{"compound": "rhombohedral AlF3", "system": "+2.25% shear strain between [1-100] and [11-20]", "method": "optB88-vdW", "calculated band gap [eV]": 7.81, "measured": "unstrained AlF3 (R-3c): band gap 11.0 eV (approximate value)"}
{"compound": "I2 Na4 Se2 Sr1", "space_group": "P4/mmm, no. 123", "method": "DFT (PBEsol)", "lowest optical phonon at the zone centre (negative if imaginary) [cm⁻¹]": -28.23}